We ran r2SCAN ΔSCF on r2SCAN+rVV10 geometries on a Cl atom (bonded to B) of intact adsorbed BCl3 on HfO2(-111) (monoclinic, clean surface) (adsorbed at a surface density of 0.76 × 10¹⁴ per cm²) (remark: its lab check passed, but had no case like this) and found that its core-level Cl 2p3/2 binding energy (from the vacuum level of the adsorbate-free surface, calibrated to one measured line) is 204.30 eV.

When the gas-phase dissociative ionization e⁻ + SnFBr2 → SnBr2⁺ + F + 2 e⁻ is calculated with r2SCAN-D4//ωB97X-D3(BJ) (remark: not checked against measurements), the thermochemical threshold energy at 0 K is 12.52 eV.

We ran PBE0-D3(BJ) on the gas-phase reaction Rh(tfac)3 + H2 → RhH(tfac)2 + Htfac (tfac: trifluoroacetylacetonato) (remark: not checked against measurements; oxidative addition wasn't searched) and found that its activation enthalpy at 298 K (one step, from separated reactants) is 150.0 kJ/mol and its activation entropy at 298 K and 1 bar (one step, from separated reactants) is -109 J/(mol K).

We ran DD-RSH-CAM on bismuth at the zirconium position in t-ZrO2 (remark: spin-orbit coupling matters here, and is left out; this method missed its lab check) and found that its transition level above valence band (+1/-1) is 2.79 eV and its transition level below conduction band (+1/-1) is 3.88 eV.

We ran r2SCAN on O interstitial in 2:1:1 (In:Ga:Zn) amorphous In-Ga-Zn oxide (site mean) (remark: a learned potential made the glass; not checked against measurements, and a related check on crystals missed; the RPA puts such levels lower in energy) and found that its transition level below conduction band (0/-2) is 0.69 eV.

We ran RPA@PBEsol//r2SCAN+rVV10 on AlMe3 adsorbed on hydroxylated wurtzite ZnO(0001), with 5.6 bridging OH per nm² (coverage 0.92 × 10¹⁴ cm⁻², molecular state) (remark: not checked against measurements; partly dissociated, with a bond stretched by over 18%; the slab has an unscreened polarization field; counts from the monomer, though the vapour can be largely dimers; at best metastable, as a reacted form is lower in r2SCAN+rVV10; a bond of the surface opens) and found that its adsorption energy (negative if bound) is -1.72 eV.

We ran a collision-limit estimate on CCSD(T)//PBE0-D3(BJ) on the gas-phase reaction IF5 → IF4 + F (remark: not checked against measurements) and found that its log10 of an upper bound on the high-pressure rate constant in s⁻¹ (200 °C) is -23.9, its log10 of an upper bound on the high-pressure rate constant in s⁻¹ (300 °C) is -16.6 and its log10 of an upper bound on the high-pressure rate constant in s⁻¹ (400 °C) is -11.5.

We ran rev-vdW-DF2 on the reaction Ru(cyclo[C(CHCH3)CHCHCHCH])* → Ru* + cyclo[C(CHCH3)CHCHCHCH]* on Al-terminated RuAl(100) precovered with 7.4 Al per nm² (slab cell with a surface area of 1.07 nm²) (remark: this method missed its lab check on clean surfaces' barriers; a lower path, on which other bonds change too, may exist; only an estimate, as no saddle converged; the clean surface's value is doubtful) and found that its energy of the transition state less that on the clean surface, both relative to the gas is -0.26 eV.

When CH3O(ads) → HCHO(ads) + H(ads) on Si-terminated NiSi2(111) is calculated with r2SCAN+rVV10//rev-vdW-DF2 (remark: the same calculation in rev-vdW-DF2 missed its lab check; the barrier may be too low, as DFT didn't follow the whole path), the activation barrier from the adsorbed reactant is 1.90 eV.

When V_N near the Si3N4/GaN interface on the polar faces of GaN (6.0 Å into the GaN from interface 2, the N face, (000-1), of GaN against Si3N4, at a site bonded to 4 Ga, Fermi level at the VBM of GaN, against N2 molecules) is calculated with HSE06 (remark: one site in one model; not checked against measurements), the formation energy (charge +3) is 0.39 eV, the formation energy (charge +2) is 0.79 eV, the formation energy (charge +1) is 1.14 eV, the formation energy (charge 0) is 4.17 eV and the formation energy (charge -1) is 7.28 eV.

When the splitting of adsorbed SiHN(C(CH3)(NCH3))(CH3) into surface-bound SiH and N,N'-dimethylacetamidinate fragments on the NiSi(111) face terminated by both nickel and silicon (Me-amd: N,N'-dimethylacetamidinate) is calculated with optB88-vdW//rev-vdW-DF2 (remark: the same calculation in rev-vdW-DF2 missed its lab check; the surface itself rearranges; the saddle has no imaginary mode on a rigid slab), the activation barrier from the adsorbed reactant is 0.27 eV.

We ran LDA on r2SCAN+rVV10 geometries on a nonpolar o-phase (Pbcn) Hf0.5Zr0.5O2 (010) film with 6 layers of metal ions and vacuum on both sides (Miller indices referred to a 4.9 × 5.7 × 5.2 Å cell, alternating Hf and Zr planes, 1 H2O adsorbed per 26 Å² cell on each surface) (remark: not checked against measurements) and found that its energy of the crystal that it was cut from relative to the bulk monoclinic (P21/c) phase is 194.4 meV per cation.

When the reaction CH2CHCCH* → CHCHCCH* + H* on Al-terminated θ-CuAl2(001) is calculated with optB88-vdW//rev-vdW-DF2 (remark: the same calculation in rev-vdW-DF2 missed its lab check), the activation barrier from the adsorbed reactant is 0.94 eV and the energy of the transition state relative to the gas-phase reactant is -1.77 eV.

When the third intermediate in the aqueous cleavage of the Si-O bond of SiF3-OB(OH)3⁻ (a cluster model of borosilicate glass) by HF2⁻ (3 further explicit waters, etchant at 1 mol/L, associative path; at this point: adduct) is calculated with ωB97M-V/SMD//B3LYP-D4 (remark: continuum solvation is poor at so high a charge), the Si-O Wiberg bond order (bond to the leaving group) is 0.40, the intrinsic atomic orbital charge on the central Si is 1.97 e and the intrinsic atomic orbital charge on the leaving O is -0.74 e.

When the gas-phase dissociative electron attachment e⁻ + ScCl2(NEtMe) → ScCl(NEtMe) + Cl⁻ is calculated with B2GP-PLYP-D3(BJ)//ωB97X-D3(BJ) (remark: not checked against measurements), the thermochemical threshold energy at 0 K is 1.90 eV.

We ran r2SCAN+rVV10 on one Xe atom on free-standing monolayer h-BN with a ten-atom hole (two fused rings) whose 8 rim atoms each carry one H (the relaxed defect's two sides differ, and one is called the upper, at the transition state for passing through) and found that its height above the sheet's mid-plane is 0.20 Å, its lateral distance from the defect's centre is 0.11 Å, its Bader charge of Xe is 0.03 e, its shortest distance from the guest Xe to the sheet's H is 2.75 Å, its widening of the opening (mean in-plane move of the nearest atoms away from the guest) is 0.11 Å and its largest displacement of an atom of the sheet is 1.70 Å.

We ran HSE06-D3(BJ)//r2SCAN+rVV10 with a ωB97M-V cluster correction on the reaction H2(g) + Cl* → H* + HCl(g) (exchange with a surface group; the two bonds swap partners) at a surface Si atom on Cl/Si(111) (in-plane supercell area 1.15 nm²) (remark: not checked against measurements; a higher saddle may lie on the way) and found that its activation barrier (from the adsorbed state) is 2.48 eV, its transition-state energy (relative to the separated reactants) is 2.45 eV and its reverse barrier (from the adsorbed products) is 1.90 eV.

When the gas-phase ion-pair formation e⁻ + MoCpH2 → MoH2⁺ (rearranged) + Cp⁻ + e⁻ is calculated with PBE0-D3(BJ)//ωB97X-D3(BJ) (remark: not checked against measurements), the thermochemical threshold energy at 0 K is 8.74 eV.

When an Mo adatom at a close-packed step on Mo(110) with Bi at alternate step-edge sites is calculated with transition-state theory on r2SCAN+rVV10 (remark: this method missed its lab check on barriers; the adatom is metastable, as it's lower once it enters or rearranges the surface; the slab's magnetism may be an artefact; the added element's arrangement is assumed; the prefactor is assumed, and may be tenfold off), the rate per path of descending the step by exchange (25 °C) is 180000 s⁻¹, the rate per path of descending the step by exchange (100 °C) is 4.8e+06 s⁻¹, the rate per path of descending the step by exchange (250 °C) is 1.9e+08 s⁻¹ and the rate per path of descending the step by exchange (400 °C) is 1.5e+09 s⁻¹.

We ran r2SCAN on C on Si's site in β-Si3N4 (P63/m) (charge +1, Cs symmetry, atom: the defect's C, with 3 N as neighbours) and found that its single-atom (Einstein) wavenumber (stiffest axis, with all other atoms held) is 1084 cm-1, its single-atom (Einstein) wavenumber (middle axis, with all other atoms held) is 1024 cm-1 and its single-atom (Einstein) wavenumber (softest axis, with all other atoms held) is 599 cm-1.

We ran PBE0-D3(BJ)//ωB97X-D3(BJ) on the gas-phase dissociation NEtMe → MeN=CH2 + CH3 (parent molecule: ethylmethylaminyl radical) (remark: not checked against measurements) and found that its bond dissociation energy at 0 K is 1.18 eV.

We ran HSE06 on r2SCAN geometries on a Ga atom (bonded to 4 O at 1.80 to 1.88 Å) in a-In–Ga–Zn–O with cation ratio In:Ga:Zn = 2:3:1 (quenched, defect-free, sample ID 2) (remark: such values missed their lab check; a learned potential made the glass) and found that its quadrupole coupling C_Q of ⁷¹Ga is -16.0 MHz.

When the gas-phase reaction InMe3(NH2Me) → InMe3 + MeNH2 is calculated with a collision-limit estimate on r2SCAN-D4//PBE0-D3(BJ) (remark: not checked against measurements), the log10 of an upper bound on the high-pressure rate constant in s⁻¹ (200 °C) is 9.9, the log10 of an upper bound on the high-pressure rate constant in s⁻¹ (300 °C) is 11.3 and the log10 of an upper bound on the high-pressure rate constant in s⁻¹ (400 °C) is 12.2.

We ran r2SCAN-D4//PBE0-D3(BJ) on the gas-phase reaction NI → N + I (remark: not checked against measurements) and found that its bond dissociation enthalpy at 298 K is 183.7 kJ/mol.